First-principles data

* one Si atom replacing C in the vicinity of the SiO2/4H-SiC(1-100) interface, 1.9 Å past interface 1 into 4H-SiC, position bonded to 4 silicon atoms: HSE06 (remark: one site in one model; this method missed its lab check) Et − Ev (+1/0), 4H-SiC 0.25 eV, energy of the 4H-SiC CBM above the +1/0 transition level 2.88 eV, (+1/0) charge transition level above the VBM of amorphous SiO2 2.41 eV, separation between the amorphous SiO2 conduction-band edge and the +1/0 trap level, EC − Et 5.07 eV